Compound	Symmetry	Case	lab value	Theory	Remark	Surface energy [J/m²]
ilmenite-type cadmium metastannate(0001) slab	-	10.0 Å thick layer	-	PBE	doubtful: it includes the strain energy of another functional's geometry	0.50
LaTiGe2	Cmcm	(001) surface, 6.2 Å film	-	LDA	doubtful: it includes the strain energy of another functional's geometry	1.54
CoCu(001) slab	Pmmn, #59	5.0 Å thick layer	-	PET-OMat-S (machine-learned potential)	-	1.82
Pb₆S₅Se(101̄0) slab	P3̄m1, #164	3.6 Å thick layer	-	PBEsol	-	0.48
MoSi₂C₃(010) slab	Imm2, #44	4.8 Å thick layer	-	LDA	doubtful: it includes the strain energy of another functional's geometry	1.79
BP (boron monophosphide)	R3̄m, #166	(112̄0)-oriented surface, 6.4 Å thick layer	-	PBEsol	doubtful: it includes the strain energy of another functional's geometry	2.11
MgZrO₃ (magnesium zirconium trioxide)	R3c, #161	(112̄0)-oriented surface, 10.7 Å thick layer	-	PBE	-	1.42
Ag₅Cl₃Br₂(100) slab	Immm, #71	7.8 Å thick layer	-	LDA	doubtful: it includes the strain energy of another functional's geometry	0.51
trigonal tellurium(0001) slab	-	8.0 Å thick layer	-	r2SCAN	-	0.55
SnO2	P3121	(0001) surface, 12.5 Å film	-	PBE	-	0.52
B2 VFe(110) slab	-	8.0 Å thick layer	-	LDA	doubtful: it includes the strain energy of another functional's geometry	2.73
AlBSb₂(112̄0) slab	R3m, #160	4.0 Å thick layer	-	PET-MAD-S 1.6 (machine-learned potential)	-	0.52
In2GaAlAs4	Cm	(010) surface, 10.5 Å film	-	PBE	-	0.51
CaZn₃O₄(010) slab	Amm2, #38	11.8 Å thick layer	-	PBEsol	doubtful: the cells may differ in a second way, such as a distortion that only some of them made, so their differences needn't come from the stated change	0.79
Sc₃Al₂N₅(010) slab	Immm, #71	8.9 Å thick layer	-	LDA	doubtful: it includes the strain energy of another functional's geometry	1.39
TiAl (titanium monoaluminide)	C2/m, #12	(001)-oriented surface, 4.3 Å thick layer	-	PBEsol	-	2.23
TiMoNi4	C2/m	(110) surface, 10.1 Å film	-	PBE	doubtful: it includes the strain energy of another functional's geometry	2.87
NiFe(110) slab	P4/nmm, #129	3.5 Å thick layer	-	EAM (force field)	-	1.86
B3 zinc(II) oxide(110) slab	-	6.4 Å thick layer	-	MACE-MPA-0 (machine-learned potential)	-	0.93
CdSb	Pbca	(001) surface, 4.3 Å film	-	MACE-MPA-0+D3(BJ) (machine-learned potential)	-	0.53
TiNbSi₄(110) slab	F222, #22	8.4 Å thick layer	-	PBE	-	2.35
InGa5As6	Cm	(010) surface, 18.2 Å film	-	PET-MAD-S 1.6 (machine-learned potential)	-	0.63
HfVSi4	Amm2	(010) surface, 5.3 Å film	-	PBE	-	1.80
rocksalt cadmium(II) oxide(001) slab	-	14.1 Å thick layer	CdO (Fm-3m): mean surface energy = 0.5 J/m² (rough surface enthalpy from heat of dissolution of powder, heat of solution calorimetry)	PBEsol	-	0.68